Computed values

Q: What does HSE06 (relaxed in HSE06) give for oxygen vacancy in low-density amorphous InGaZnO₄ (5.53 g/cm³) (168-atom cell, configuration 6) (remark: a learned potential made the glass; not checked against measurements)?
A: The macroscopic migration barrier, highest saddle on the easiest long-range path minus deepest-site energy, q = +2 is 1.33 eV.

Q: What does r2SCAN+rVV10 give for hydroxylated monoclinic HfO2(-111), with 2.3 terminal OH and 2.3 bridging OH per nm², after replacing 0.8 OH per nm² by Br (1.31 nm² cell) (remark: from a provisional projection)?
A: The avg. ICOHP (Hf–O back bonds, intact), before modification, surface Hf binding 1 added Br is -4.13 eV and the avg. ICOHP (Hf–O back bonds, intact), after modification, surface Hf bound to 1 added Br is -4.41 eV.

Q: What does harmonic transition-state theory on rev-vdW-DF2 give for NH₂(ads) → NH(ads) + H(ads) on the Ir(211) surface (remark: this method missed its lab check on barriers)?
A: The log10 of the forward rate coefficient in s⁻¹ at 200 °C is 0.6, the log10 of the forward rate coefficient in s⁻¹ at 300 °C is 2.8, the log10 of the forward rate coefficient in s⁻¹ at 400 °C is 4.4 and the log10 kb (s⁻¹ per site, unit coverages) at 300 °C is 2.1.

Task: estimate the ωB97M-V//ωB97X-D3(BJ) result for the gas-phase dissociative electron attachment e⁻ + Si2H5(NiPr2) → SiH3SiHN(CH(CH3)2)2 + H⁻ (parent molecule: (diisopropylamino)disilane) (remark: not checked against measurements).
Answer: thermochemical onset at 0 K 2.88 eV

Task: estimate the r2SCAN+rVV10 result for a single Mo adatom on two layers of pseudomorphic Mo on W(110) (remark: the added element's arrangement is assumed).
Answer: distance to the closest Mo atom at the energetically most favorable site 2.38 Å, vertical distance above the outermost atom of the clean surface, at the minimum-energy site 1.80 Å, net Bader charge at the lowest-energy adsorption site -0.12 e and Hirshfeld spin moment (absolute value) of the adsorbed atom at its global-minimum adsorption site 0.00 Bohr magnetons

Task: estimate the ωB97M-V//PBE0-D3(BJ) result for the gas-phase reaction MoOCl4 + HF → MoOFCl3 + HCl (remark: not checked against measurements).
Answer: enthalpy of reaction at 298 K -17.0 kJ mol⁻¹, G(products) − G(reactants) at 298 K and 1 bar -21 kJ mol⁻¹, G(products) − G(reactants) at 500 K and 1 bar -24 kJ mol⁻¹ and G(products) − G(reactants) at 700 K and 1 bar -26 kJ mol⁻¹

Q: What does rev-vdW-DF2 give for the reaction BC* → B* + C* on Al/Ir-terminated IrAl(110) (remark: not checked against measurements)?
A: The surface reaction energy ΔE, each adsorbate in its own cell is 0.22 eV.

Q: What does detailed balance with unit sticking on r2SCAN+rVV10//rev-vdW-DF2 give for Nb(CH₃)₃Cl₂ on Si-terminated NbSi₂(101̄2) (remark: the same calculation in rev-vdW-DF2 missed its lab check on binding energies)?
A: The log10 of the desorption rate constant in s⁻¹ at 200 °C is 4.4, the log10 of the desorption rate constant in s⁻¹ at 300 °C is 7.4 and the log10 of the desorption rate constant in s⁻¹ at 400 °C is 9.4.